DFT results

* Au substituted at the W position in non-crystalline Ni55W45, mean of the per-site values: PBEsol on r2SCAN geometries (remark: not checked against measurements; a learned potential made the glass; only 1 site gave a value) site-substitution energy against elemental bulk Au and W 0.67 eV
* Zn in place of one Si atom 5.1 Å below the Si/Ti-terminated Ti5Si3(0001) surface: RPBE on rescaled rev-vdW-DF2 geometries (remark: the same calculation in rev-vdW-DF2 missed its lab check on pure metals) substitution energy of Zn for Si relative to bulk Zn and bulk Si 1.78 eV
* one Hf atom filling a single Al vacancy 2.1 Å beneath the Al/Ru-terminated (110) facet of RuAl: r2SCAN+rVV10 on rescaled rev-vdW-DF2 geometries (remark: the same calculation in rev-vdW-DF2 missed its lab check on pure metals; the slab may have a lower magnetic state) substitution energy of Hf for Al relative to bulk Hf and bulk Al -0.50 eV, solute segregation energy (zero at the corresponding site 4.2 Å deep, negative where this site is more stable) -0.09 eV
* Zr on Ir's site in amorphous Ir45Ta55, mean over sites: PBEsol on r2SCAN geometries (remark: not checked against measurements; a learned potential made the glass; only 2 sites gave a value) site-substitution energy against elemental bulk Zr and Ir 1.02 eV
* ferromagnetic Ni(100) with one Ni atom at a depth of 1.7 Å replaced by H, H relaxed to one side of the vacancy, including the energy of vacancy formation: RPBE on rescaled rev-vdW-DF2 geometries (remark: the same calculation in rev-vdW-DF2 missed its lab check on pure metals) substitutional energy of H in place of Ni (H from ½ H2 gas, Ni to FM bulk Ni) 0.78 eV, solute segregation energy (zero at the corresponding site 5.2 Å deep, negative where this site is more stable) -0.58 eV
* Ti substituted at the W position in non-crystalline Ni55W45, mean of the per-site values: PBEsol on r2SCAN geometries (remark: not checked against measurements; a learned potential made the glass; only 1 site gave a value) site-substitution energy against elemental bulk Ti and W -0.76 eV
* Ge_Si in ScSi(010) (Sc-terminated, site depth 5.4 Å), b > a > c: r2SCAN+rVV10 on rescaled rev-vdW-DF2 geometries (remark: the same calculation in rev-vdW-DF2 missed its lab check on pure metals; run without spin, though it may be magnetic) substitution energy of Ge for Si relative to bulk Ge and bulk Si -0.03 eV
* Ta substituting for one N atom 2.4 Å below the N-terminated (10-11) surface of TaN in the ε phase, relaxed Ta position: off-site: RPBE on rescaled rev-vdW-DF2 geometries (remark: the same calculation in rev-vdW-DF2 missed its lab check on pure metals; metastable, as a structure with a displaced host atom lies over 1 eV lower) ΔE_sub for Ta replacing N, bulk Ta and gas-phase NH3 − 3/2 H2 references 7.18 eV
* single niobium atom substituted into the tungsten lattice 3.1 Å beneath the (100) face: rev-vdW-DF2 (remark: this method missed its lab check on pure metals) substitution energy of Nb for W relative to bulk Nb and bulk W -0.31 eV, solute segregation energy (zero at the corresponding site 4.6 Å deep, negative where this site is more stable) -0.14 eV
* Nb in place of one Si atom 4.1 Å below the Si-terminated NbSi2(10-12) surface: r2SCAN+rVV10 on rescaled rev-vdW-DF2 geometries (remark: the same calculation in rev-vdW-DF2 missed its lab check on pure metals) substitution energy of Nb for Si relative to bulk Nb and bulk Si 1.87 eV
* iridium replacing one titanium atom 4.6 Å below the C54 TiSi2(131) surface terminated by silicon and titanium, indices refer to a cell with a < b < c: RPBE on rescaled rev-vdW-DF2 geometries (remark: the same calculation in rev-vdW-DF2 missed its lab check on pure metals) substitution energy of Ir for Ti relative to bulk Ir and bulk Ti 0.40 eV
* one Mo atom filling a single Si vacancy 0.7 Å beneath the Si/Ti-terminated (210) facet of TiSi, in the b < c < a setting: rev-vdW-DF2 (remark: this method missed its lab check on pure metals) substitution energy of Mo for Si relative to bulk Mo and bulk Si 2.45 eV, solute segregation energy (zero at the corresponding site 5.0 Å deep, negative where this site is more stable) -0.34 eV
* one Pd atom filling a single Si vacancy 5.0 Å beneath the Ni/Si-terminated (010) facet of NiSi, unit cell with b < a < c: RPBE on rescaled rev-vdW-DF2 geometries (remark: the same calculation in rev-vdW-DF2 missed its lab check on pure metals) substitution energy of Pd for Si relative to bulk Pd and bulk Si 1.35 eV
* single niobium atom substituted into the ruthenium lattice 0.3 Å beneath the (10-11) face: rev-vdW-DF2 (remark: this method missed its lab check on pure metals) substitution energy of Nb for Ru relative to bulk Nb and bulk Ru -0.76 eV, solute segregation energy (zero at the corresponding site 4.4 Å deep, negative where this site is more stable) -0.16 eV
* Pd_Al in Al3Ta(110) (Al-terminated, top-plane site): BEEF-vdW on rescaled rev-vdW-DF2 geometries (remark: the same calculation in rev-vdW-DF2 missed its lab check on pure metals) substitution energy of Pd for Al relative to bulk Pd and bulk Al -0.34 eV, solute segregation energy (zero at the corresponding site 5.3 Å deep, negative where this site is more stable) -0.18 eV
* Mg-substituted hexagonal MoSi2(10-11) (one Mo site, 1.2 Å below the Si-terminated surface), relaxed Mg position: off-site: BEEF-vdW on rescaled rev-vdW-DF2 geometries (remark: the same calculation in rev-vdW-DF2 missed its lab check on pure metals) substitution energy of Mg for Mo relative to bulk Mg and bulk Mo 1.35 eV, solute segregation energy (zero at the corresponding site 4.6 Å deep, negative where this site is more stable) -1.40 eV
* Y on Pd's site in amorphous Pd80Si20, mean over sites: RPBE on r2SCAN geometries (remark: not checked against measurements; a learned potential made the glass) site-substitution energy against elemental bulk Y and Pd -1.54 eV
* Ir-substituted NiAl(100) (Al-terminated, one Al → Ir, site depth 5.7 Å): rev-vdW-DF2 (remark: this method missed its lab check on pure metals; the clean slab may be magnetic) substitution energy of Ir for Al relative to bulk Ir and bulk Al 1.41 eV
* Rh-doped stepped Mo(321) (one dopant atom on the Mo site 4.0 Å below the surface): BEEF-vdW on rescaled rev-vdW-DF2 geometries (remark: the same calculation in rev-vdW-DF2 missed its lab check on pure metals) substitution energy of Rh for Mo relative to bulk Rh and bulk Mo 0.47 eV
* In on Ti's site in amorphous Ru50Ti50, mean over sites: RPBE on r2SCAN geometries (remark: not checked against measurements; a learned potential made the glass; only 1 site gave a value) site-substitution energy against elemental bulk In and Ti 1.12 eV
* Y substituted at the Ta position in non-crystalline TaB2, mean of the per-site values: PBEsol on r2SCAN geometries (remark: not checked against measurements; a learned potential made the glass) site-substitution energy against elemental bulk Y and Ta 0.40 eV
* V on Ni's site in amorphous Ni60Nb40, mean over sites: PBEsol on r2SCAN geometries (remark: not checked against measurements; a learned potential made the glass; only 2 sites gave a value) site-substitution energy against elemental bulk V and Ni 0.82 eV
* Hf on Ni's site in amorphous Ni60Nb40, mean over sites: r²SCAN (remark: not checked against measurements; a learned potential made the glass; only 2 sites gave a value) site-substitution energy against elemental bulk Hf and Ni 0.93 eV
* single scandium atom substituted into the titanium lattice 4.5 Å beneath the (0001) face: rev-vdW-DF2 (remark: this method missed its lab check on pure metals; magnetic, but relaxed without spin) substitution energy of Sc for Ti relative to bulk Sc and bulk Ti 0.20 eV